Relaxed structures from a DFT study of interstitial N at the threading edge (a-type) dislocation in AlN (P63mc)

They can include metastable forms and reference structures, such as a clean host or a free molecule. Learned potentials proposed many of the starting structures, and made any amorphous part.

The defect in the perfect supercell (Al336N337, charge -1), relaxed in r2SCAN:
673
Lattice="17.088 -18.8346 0 20.1949 18.8346 0 0 0 9.9566" pbc="T T T"
Al 32.365 -0.745 0.124
N 33.88 -1.618 0.206
N 17.1 -17.027 1.863
N 15.535 -14.347 1.879
N 18.646 -14.344 1.878
N 21.753 -14.345 1.881
N 10.873 -11.653 1.885
N 13.982 -11.656 1.884
N 17.089 -11.657 1.882
N 20.197 -11.656 1.883
N 23.304 -11.655 1.883
N 9.323 -8.964 1.885
N 12.43 -8.965 1.885
N 15.536 -8.966 1.885
N 18.642 -8.967 1.884
N 21.748 -8.966 1.884
N 24.855 -8.966 1.884
N 7.774 -6.275 1.883
N 10.879 -6.275 1.885
N 13.984 -6.276 1.885
N 17.089 -6.276 1.885
N 20.194 -6.277 1.885
N 23.3 -6.277 1.885
N 26.406 -6.276 1.884
N 29.514 -6.274 1.879
N 6.227 -3.585 1.881
N 9.329 -3.584 1.884
N 12.432 -3.584 1.885
N 15.536 -3.585 1.886
N 18.64 -3.586 1.886
N 21.744 -3.586 1.886
N 24.848 -3.585 1.886
N 27.953 -3.583 1.885
N 31.066 -3.572 1.876
N 1.603 -0.89 1.875
N 4.686 -0.891 1.879
N 7.781 -0.892 1.883
N 10.881 -0.892 1.884
N 13.983 -0.894 1.885
N 17.086 -0.895 1.886
N 20.188 -0.895 1.886
N 23.288 -0.894 1.886
N 26.382 -0.89 1.887
N 29.461 -0.885 1.887
N 35.828 -0.874 1.908
N 3.119 1.801 1.878
N 6.223 1.8 1.881
N 9.327 1.799 1.883
N 12.43 1.798 1.885
N 15.534 1.797 1.885
N 18.637 1.796 1.885
N 21.74 1.796 1.886
N 24.842 1.799 1.887
N 27.94 1.808 1.889
N 31.034 1.838 1.887
N 34.164 1.793 1.876
N 7.771 4.49 1.883
N 10.876 4.489 1.884
N 13.981 4.488 1.884
N 17.086 4.486 1.884
N 20.191 4.485 1.885
N 23.296 4.486 1.885
N 26.398 4.493 1.886
N 29.499 4.506 1.887
N 32.618 4.493 1.885
N 9.322 7.18 1.883
N 12.427 7.178 1.882
N 15.533 7.175 1.882
N 18.64 7.172 1.882
N 21.749 7.17 1.883
N 24.853 7.178 1.885
N 27.956 7.186 1.885
N 20.204 9.85 1.88
N 10.874 9.87 1.882
N 13.979 9.866 1.878
N 17.088 9.859 1.878
N 23.306 9.863 1.881
N 26.411 9.87 1.884
N 15.531 12.545 1.863
N 18.663 12.518 1.876
N 21.761 12.548 1.877
N 24.864 12.557 1.881
N 17.12 15.156 1.908
N 20.222 15.236 1.856
N 23.321 15.247 1.877
N 32.459 -0.8 2.022
Al 34.147 -1.773 2.202
Al 13.98 -15.251 2.466
Al 17.091 -15.248 2.464
Al 20.197 -15.245 2.468
Al 12.428 -12.553 2.474
Al 15.535 -12.559 2.471
Al 18.642 -12.556 2.47
Al 21.75 -12.554 2.472
Al 10.876 -9.862 2.474
Al 13.983 -9.866 2.474
Al 17.089 -9.867 2.473
Al 20.196 -9.865 2.473
Al 23.303 -9.863 2.473
Al 26.411 -9.86 2.472
Al 9.324 -7.172 2.474
Al 12.43 -7.174 2.475
Al 15.536 -7.175 2.475
Al 18.642 -7.175 2.474
Al 21.748 -7.174 2.474
Al 24.856 -7.172 2.474
Al 27.965 -7.168 2.471
Al 4.669 -4.483 2.469
Al 7.774 -4.482 2.472
Al 10.878 -4.482 2.474
Al 13.983 -4.483 2.475
Al 17.088 -4.484 2.475
Al 20.193 -4.484 2.475
Al 23.299 -4.483 2.475
Al 26.407 -4.482 2.474
Al 29.52 -4.477 2.466
Al 3.131 -1.793 2.469
Al 6.227 -1.791 2.471
Al 9.328 -1.791 2.473
Al 12.431 -1.791 2.475
Al 15.534 -1.792 2.475
Al 18.638 -1.792 2.476
Al 21.741 -1.793 2.476
Al 24.84 -1.792 2.477
Al 27.933 -1.789 2.48
Al 31.004 -1.789 2.522
Al 1.557 0.896 2.46
Al 4.666 0.9 2.468
Al 7.772 0.901 2.472
Al 10.877 0.901 2.474
Al 13.981 0.9 2.474
Al 17.086 0.9 2.475
Al 20.19 0.899 2.475
Al 23.293 0.9 2.476
Al 26.396 0.903 2.478
Al 29.5 0.908 2.476
Al 35.74 0.9 2.453
Al 32.589 0.955 2.522
Al 6.216 3.592 2.471
Al 9.323 3.592 2.473
Al 12.428 3.592 2.473
Al 15.533 3.592 2.474
Al 18.638 3.591 2.474
Al 21.744 3.59 2.475
Al 24.849 3.592 2.476
Al 27.953 3.598 2.477
Al 31.054 3.614 2.48
Al 7.769 6.283 2.472
Al 10.875 6.284 2.472
Al 13.981 6.283 2.472
Al 17.087 6.282 2.472
Al 20.194 6.28 2.473
Al 23.301 6.28 2.474
Al 26.405 6.285 2.475
Al 29.51 6.292 2.476
Al 12.429 8.975 2.47
Al 15.535 8.974 2.469
Al 18.643 8.97 2.469
Al 21.754 8.965 2.472
Al 24.857 8.972 2.473
Al 27.962 8.976 2.475
Al 20.209 11.647 2.469
Al 13.985 11.664 2.464
Al 17.093 11.664 2.46
Al 23.308 11.66 2.469
Al 26.413 11.664 2.472
Al 15.54 14.345 2.453
Al 18.676 14.324 2.454
Al 21.76 14.348 2.46
Al 20.24 17.03 2.454
N 34.171 -1.787 4.275
N 35.731 0.928 4.343
N 15.511 14.339 4.343
N 18.68 14.33 4.343
N 20.237 17.024 4.343
N 13.979 -15.236 4.368
N 17.092 -15.24 4.366
N 20.199 -15.242 4.368
N 15.536 -12.552 4.371
N 18.644 -12.552 4.371
N 21.751 -12.552 4.372
N 12.427 -12.549 4.374
N 10.876 -9.861 4.374
N 13.983 -9.863 4.374
N 17.089 -9.864 4.373
N 20.196 -9.863 4.373
N 23.302 -9.862 4.373
N 26.409 -9.862 4.372
N 9.326 -7.172 4.373
N 12.431 -7.173 4.374
N 15.536 -7.174 4.374
N 18.641 -7.174 4.374
N 21.747 -7.173 4.374
N 24.854 -7.172 4.373
N 27.96 -7.172 4.371
N 4.674 -4.484 4.369
N 7.777 -4.482 4.372
N 10.88 -4.482 4.374
N 13.984 -4.483 4.375
N 17.088 -4.483 4.375
N 20.192 -4.484 4.375
N 23.297 -4.483 4.375
N 26.402 -4.482 4.374
N 29.507 -4.483 4.368
N 3.129 -1.793 4.367
N 6.228 -1.791 4.371
N 9.329 -1.791 4.373
N 12.432 -1.792 4.374
N 15.535 -1.792 4.375
N 18.638 -1.793 4.375
N 21.741 -1.793 4.376
N 24.842 -1.792 4.376
N 27.942 -1.789 4.379
N 31.029 -1.8 4.405
N 1.56 0.901 4.362
N 4.669 0.902 4.368
N 7.774 0.901 4.372
N 10.878 0.9 4.373
N 13.982 0.899 4.374
N 17.085 0.899 4.375
N 20.19 0.898 4.375
N 23.294 0.899 4.376
N 26.397 0.902 4.377
N 29.503 0.907 4.377
N 32.611 0.94 4.405
N 6.218 3.593 4.371
N 9.323 3.592 4.373
N 12.428 3.591 4.373
N 15.533 3.59 4.373
N 18.638 3.589 4.374
N 21.744 3.589 4.375
N 24.849 3.591 4.376
N 27.954 3.597 4.377
N 31.058 3.606 4.379
N 7.769 6.283 4.372
N 10.875 6.282 4.372
N 13.98 6.281 4.372
N 17.087 6.279 4.372
N 20.194 6.278 4.373
N 23.302 6.279 4.374
N 26.407 6.284 4.375
N 29.512 6.29 4.375
N 12.427 8.971 4.37
N 15.534 8.97 4.369
N 18.643 8.967 4.369
N 21.755 8.964 4.371
N 24.859 8.97 4.373
N 27.964 8.975 4.374
N 20.209 11.648 4.367
N 13.979 11.659 4.366
N 17.09 11.659 4.362
N 23.312 11.657 4.369
N 26.416 11.662 4.372
N 21.767 14.344 4.364
Al 35.742 -0.9 4.841
Al 17.1 15.244 4.841
Al 32.628 -0.897 4.889
Al 17.089 -17.043 4.952
Al 15.535 -14.352 4.957
Al 18.642 -14.351 4.958
Al 21.749 -14.348 4.96
Al 10.874 -11.656 4.964
Al 13.982 -11.66 4.962
Al 17.088 -11.661 4.961
Al 20.195 -11.659 4.961
Al 23.303 -11.657 4.962
Al 9.322 -8.965 4.963
Al 12.43 -8.967 4.963
Al 15.536 -8.969 4.963
Al 18.642 -8.969 4.963
Al 21.749 -8.967 4.963
Al 24.856 -8.965 4.962
Al 7.771 -6.275 4.962
Al 10.877 -6.276 4.963
Al 13.983 -6.277 4.964
Al 17.089 -6.278 4.964
Al 20.195 -6.278 4.964
Al 23.302 -6.276 4.963
Al 26.41 -6.274 4.962
Al 29.519 -6.272 4.957
Al 6.22 -3.585 4.96
Al 9.326 -3.585 4.962
Al 12.431 -3.585 4.964
Al 15.535 -3.586 4.964
Al 18.64 -3.586 4.965
Al 21.746 -3.586 4.965
Al 24.852 -3.585 4.964
Al 27.961 -3.584 4.963
Al 31.069 -3.591 4.965
Al 1.563 -0.9 4.952
Al 4.67 -0.894 4.959
Al 7.774 -0.893 4.961
Al 10.878 -0.893 4.963
Al 13.982 -0.894 4.964
Al 17.086 -0.894 4.965
Al 20.19 -0.895 4.965
Al 23.294 -0.894 4.965
Al 26.396 -0.892 4.966
Al 29.497 -0.888 4.977
Al 3.108 1.794 4.955
Al 6.217 1.797 4.96
Al 9.323 1.798 4.962
Al 12.429 1.798 4.963
Al 15.534 1.798 4.964
Al 18.638 1.797 4.964
Al 21.743 1.797 4.965
Al 24.848 1.798 4.966
Al 27.953 1.801 4.965
Al 31.055 1.809 4.977
Al 34.182 1.8 4.965
Al 7.769 4.489 4.961
Al 10.875 4.49 4.962
Al 13.981 4.49 4.962
Al 17.086 4.489 4.963
Al 20.192 4.488 4.963
Al 23.298 4.487 4.964
Al 26.403 4.49 4.965
Al 29.508 4.496 4.966
Al 32.623 4.487 4.963
Al 9.322 7.18 4.962
Al 12.429 7.181 4.961
Al 15.535 7.181 4.96
Al 18.641 7.179 4.96
Al 21.748 7.176 4.962
Al 24.853 7.179 4.963
Al 27.959 7.183 4.964
Al 10.876 9.872 4.96
Al 13.983 9.872 4.958
Al 17.09 9.872 4.955
Al 20.199 9.864 4.959
Al 23.304 9.868 4.96
Al 26.41 9.87 4.962
Al 15.538 12.563 4.952
Al 18.651 12.557 4.952
Al 21.754 12.557 4.956
Al 24.859 12.559 4.959
Al 20.205 15.246 4.953
Al 23.31 15.248 4.956
N 35.784 -0.876 6.725
N 17.1 15.195 6.725
N 1.577 -0.893 6.848
N 32.631 -0.899 6.828
N 18.652 12.542 6.848
N 17.096 -17.037 6.852
N 15.533 -14.349 6.858
N 18.644 -14.347 6.858
N 21.752 -14.345 6.859
N 10.874 -11.655 6.864
N 13.982 -11.657 6.862
N 17.088 -11.658 6.861
N 20.196 -11.657 6.861
N 23.303 -11.655 6.862
N 9.323 -8.965 6.863
N 12.43 -8.966 6.863
N 15.536 -8.967 6.863
N 18.642 -8.967 6.863
N 21.748 -8.967 6.863
N 24.855 -8.965 6.862
N 7.773 -6.275 6.862
N 10.879 -6.275 6.863
N 13.984 -6.276 6.864
N 17.089 -6.277 6.864
N 20.194 -6.277 6.864
N 23.3 -6.276 6.863
N 26.407 -6.275 6.862
N 29.515 -6.272 6.858
N 6.224 -3.585 6.86
N 9.328 -3.584 6.862
N 12.432 -3.585 6.863
N 15.536 -3.585 6.864
N 18.64 -3.586 6.864
N 21.745 -3.586 6.864
N 24.851 -3.585 6.864
N 27.96 -3.584 6.863
N 31.07 -3.583 6.863
N 4.677 -0.892 6.856
N 7.778 -0.892 6.86
N 10.88 -0.893 6.862
N 13.983 -0.894 6.864
N 17.086 -0.895 6.864
N 20.189 -0.895 6.864
N 23.292 -0.894 6.864
N 26.394 -0.891 6.864
N 29.498 -0.883 6.869
N 3.117 1.799 6.854
N 6.222 1.8 6.859
N 9.326 1.799 6.862
N 12.43 1.798 6.863
N 15.534 1.797 6.863
N 18.638 1.796 6.864
N 21.741 1.796 6.864
N 24.844 1.799 6.865
N 27.947 1.804 6.865
N 31.05 1.805 6.869
N 34.176 1.794 6.863
N 7.771 4.49 6.861
N 10.876 4.489 6.862
N 13.981 4.488 6.862
N 17.086 4.486 6.862
N 20.191 4.485 6.863
N 23.296 4.486 6.864
N 26.4 4.492 6.864
N 29.505 4.496 6.864
N 32.621 4.488 6.863
N 9.322 7.18 6.862
N 12.428 7.179 6.861
N 15.534 7.177 6.86
N 18.641 7.173 6.86
N 21.748 7.172 6.861
N 24.853 7.178 6.863
N 27.958 7.183 6.863
N 10.874 9.871 6.861
N 13.981 9.869 6.858
N 17.09 9.862 6.855
N 20.2 9.857 6.857
N 23.305 9.865 6.86
N 26.411 9.87 6.862
N 15.537 12.554 6.852
N 21.757 12.554 6.854
N 24.862 12.558 6.859
N 20.202 15.247 6.855
N 23.314 15.248 6.854
Al 34.232 -1.822 7.226
Al 17.087 -15.253 7.444
Al 20.196 -15.247 7.446
Al 15.534 -12.561 7.45
Al 18.642 -12.558 7.449
Al 21.749 -12.555 7.45
Al 27.967 -7.167 7.45
Al 4.665 -4.481 7.448
Al 3.117 -1.791 7.444
Al 6.222 -1.791 7.449
Al 31.074 -1.779 7.438
Al 1.558 0.894 7.441
Al 4.665 0.899 7.447
Al 7.771 0.901 7.45
Al 32.616 0.89 7.439
Al 35.733 0.869 7.418
Al 6.216 3.591 7.449
Al 17.087 6.283 7.45
Al 12.43 8.976 7.449
Al 15.536 8.975 7.447
Al 18.643 8.972 7.447
Al 21.751 8.969 7.449
Al 13.987 11.67 7.444
Al 17.095 11.664 7.441
Al 20.201 11.658 7.445
Al 23.305 11.662 7.448
Al 15.563 14.367 7.418
Al 18.637 14.35 7.442
Al 21.752 14.353 7.444
Al 20.197 17.052 7.442
Al 13.981 -15.255 7.455
Al 12.428 -12.557 7.452
Al 10.876 -9.863 7.453
Al 13.982 -9.867 7.452
Al 17.088 -9.868 7.452
Al 20.195 -9.866 7.452
Al 23.303 -9.863 7.451
Al 26.411 -9.86 7.451
Al 9.324 -7.172 7.452
Al 12.43 -7.174 7.453
Al 15.536 -7.175 7.453
Al 18.642 -7.175 7.453
Al 21.749 -7.174 7.453
Al 24.857 -7.171 7.452
Al 7.772 -4.481 7.451
Al 10.878 -4.482 7.452
Al 13.983 -4.483 7.453
Al 17.088 -4.484 7.454
Al 20.194 -4.484 7.454
Al 23.3 -4.483 7.453
Al 26.41 -4.48 7.452
Al 29.524 -4.475 7.454
Al 9.326 -1.791 7.451
Al 12.43 -1.791 7.453
Al 15.534 -1.792 7.453
Al 18.639 -1.792 7.454
Al 21.743 -1.792 7.454
Al 24.847 -1.791 7.454
Al 27.952 -1.789 7.452
Al 10.876 0.901 7.452
Al 13.981 0.9 7.453
Al 17.086 0.9 7.453
Al 20.19 0.899 7.454
Al 23.295 0.9 7.454
Al 26.399 0.902 7.454
Al 29.503 0.907 7.459
Al 9.323 3.592 7.451
Al 12.428 3.592 7.452
Al 15.533 3.592 7.452
Al 18.639 3.591 7.452
Al 21.744 3.591 7.453
Al 24.85 3.592 7.454
Al 27.955 3.596 7.454
Al 31.063 3.597 7.451
Al 7.769 6.283 7.451
Al 10.876 6.284 7.451
Al 13.981 6.284 7.45
Al 20.194 6.281 7.451
Al 23.301 6.28 7.452
Al 26.406 6.284 7.453
Al 29.512 6.286 7.453
Al 24.856 8.973 7.451
Al 27.962 8.975 7.452
Al 26.411 11.664 7.451
N 34.673 -2.077 8.964
N 17.087 -15.249 9.343
N 20.2 -15.24 9.346
N 15.534 -12.558 9.35
N 18.642 -12.555 9.349
N 21.751 -12.552 9.35
N 27.964 -7.168 9.35
N 4.677 -4.485 9.347
N 3.151 -1.793 9.341
N 6.235 -1.791 9.348
N 27.917 -1.792 9.349
N 30.983 -1.76 9.336
N 1.569 0.906 9.34
N 4.672 0.903 9.347
N 7.775 0.902 9.35
N 35.722 0.877 9.324
N 32.554 0.96 9.336
N 6.219 3.594 9.349
N 31.048 3.629 9.348
N 13.98 6.281 9.35
N 17.086 6.278 9.35
N 12.429 8.974 9.349
N 15.533 8.968 9.346
N 18.643 8.964 9.348
N 21.758 8.958 9.348
N 17.091 11.649 9.34
N 20.22 11.629 9.342
N 13.984 11.668 9.343
N 23.315 11.655 9.347
N 26.417 11.662 9.35
N 18.687 14.27 9.344
N 21.777 14.339 9.339
N 15.55 14.373 9.324
N 20.291 17.048 9.344
N 13.976 -15.253 9.353
N 12.428 -12.55 9.352
N 10.877 -9.86 9.352
N 13.983 -9.863 9.352
N 17.089 -9.865 9.351
N 20.195 -9.864 9.351
N 23.303 -9.862 9.351
N 26.41 -9.86 9.351
N 9.326 -7.172 9.352
N 12.431 -7.173 9.352
N 15.536 -7.174 9.353
N 18.641 -7.175 9.353
N 21.747 -7.173 9.352
N 24.854 -7.172 9.352
N 7.778 -4.482 9.35
N 10.881 -4.482 9.352
N 13.984 -4.483 9.353
N 17.088 -4.484 9.353
N 20.192 -4.484 9.353
N 23.297 -4.484 9.353
N 26.403 -4.482 9.352
N 29.519 -4.471 9.353
N 9.332 -1.791 9.351
N 12.432 -1.792 9.352
N 15.534 -1.792 9.353
N 18.637 -1.793 9.353
N 21.738 -1.793 9.353
N 24.834 -1.793 9.352
N 10.878 0.901 9.351
N 13.982 0.899 9.352
N 17.085 0.898 9.353
N 20.188 0.898 9.353
N 23.291 0.899 9.354
N 26.39 0.903 9.355
N 29.484 0.918 9.361
N 9.324 3.593 9.351
N 12.428 3.591 9.351
N 15.533 3.59 9.352
N 18.638 3.588 9.352
N 21.743 3.589 9.353
N 24.848 3.592 9.354
N 27.949 3.602 9.354
N 7.77 6.284 9.351
N 10.875 6.283 9.351
N 20.194 6.277 9.351
N 23.302 6.277 9.351
N 26.406 6.286 9.353
N 29.509 6.297 9.352
N 24.86 8.97 9.351
N 27.963 8.977 9.351
Al 17.082 -17.056 9.92
Al 15.531 -14.36 9.936
Al 18.639 -14.355 9.935
Al 21.75 -14.347 9.938
Al 10.874 -11.655 9.941
Al 13.983 -11.661 9.94
Al 17.087 -11.663 9.939
Al 20.194 -11.66 9.939
Al 23.303 -11.656 9.94
Al 9.323 -8.965 9.941
Al 12.43 -8.968 9.941
Al 15.536 -8.969 9.941
Al 18.641 -8.97 9.941
Al 21.749 -8.968 9.941
Al 24.857 -8.965 9.94
Al 7.772 -6.275 9.94
Al 10.878 -6.276 9.941
Al 13.983 -6.277 9.942
Al 17.089 -6.278 9.942
Al 20.195 -6.278 9.942
Al 23.302 -6.277 9.942
Al 26.411 -6.274 9.94
Al 29.524 -6.264 9.936
Al 6.222 -3.584 9.938
Al 9.326 -3.584 9.94
Al 12.431 -3.585 9.942
Al 15.535 -3.586 9.942
Al 18.64 -3.587 9.943
Al 21.745 -3.587 9.943
Al 24.852 -3.586 9.942
Al 27.961 -3.583 9.94
Al 31.091 -3.552 9.93
Al 1.599 -0.894 9.935
Al 4.682 -0.893 9.936
Al 7.778 -0.893 9.939
Al 10.879 -0.893 9.941
Al 13.983 -0.894 9.942
Al 17.086 -0.895 9.943
Al 20.189 -0.895 9.943
Al 23.289 -0.894 9.943
Al 26.382 -0.891 9.944
Al 29.448 -0.884 9.942
Al 35.758 -0.925 9.943
Al 3.112 1.798 9.935
Al 6.219 1.799 9.938
Al 9.324 1.799 9.94
Al 12.429 1.798 9.941
Al 15.533 1.798 9.942
Al 18.637 1.797 9.943
Al 21.741 1.797 9.943
Al 24.843 1.799 9.944
Al 27.939 1.809 9.948
Al 31.027 1.85 9.942
Al 34.16 1.761 9.93
Al 7.769 4.49 9.94
Al 10.876 4.49 9.94
Al 13.981 4.49 9.941
Al 17.086 4.488 9.941
Al 20.191 4.487 9.942
Al 23.297 4.487 9.943
Al 26.399 4.494 9.944
Al 29.5 4.508 9.944
Al 32.622 4.486 9.94
Al 9.323 7.181 9.94
Al 12.429 7.183 9.939
Al 15.534 7.18 9.938
Al 18.64 7.176 9.939
Al 21.749 7.173 9.94
Al 24.853 7.18 9.941
Al 27.957 7.186 9.942
Al 10.878 9.874 9.938
Al 13.985 9.877 9.935
Al 17.088 9.867 9.935
Al 20.204 9.854 9.937
Al 23.305 9.867 9.938
Al 26.409 9.871 9.94
Al 18.664 12.523 9.935
Al 15.547 12.576 9.92
Al 21.755 12.554 9.932
Al 24.86 12.559 9.937
Al 17.13 15.243 9.943
Al 20.206 15.245 9.907
Al 23.313 15.25 9.932
